First-principles data

Formula & System & Method & Remark & Result \\
\hline
slab of Si(001) with an otherwise unterminated 2×1 surface & band of the Sn-H stretch of SnH bonded to three Si (one mode per cell) at the reacting site before the step Cl* + H* → HCl(g) (at neighbouring atoms of two dimers in one row (Si-Cl and Sn-H)), 2.4 nm² surface cell & rev-vdW-DF2 & not checked against measurements & infrared band strength per cell for out-of-plane polarisation 31 km/mol \\
OH-terminated amorphous SiO$_{2}$ (4.1 OH nm⁻²) & band of the O-H stretch of hydrogen-bonded OH bonded to Si (one mode per cell) at the reacting site after the step O-H* + O-SiH3* → (O)2SiH2* + H2 (earlier: SiH3(NiPr2) binds at O-H and loses NiPr2 as HNiPr2), 1.5 nm² surface cell & PBEsol & not checked against measurements; one small patch, and a learned potential made the glass; the product may have lower forms; rough, from few k-points & sum of the two in-plane components of the infrared intensity per cell 1100 km/mol \\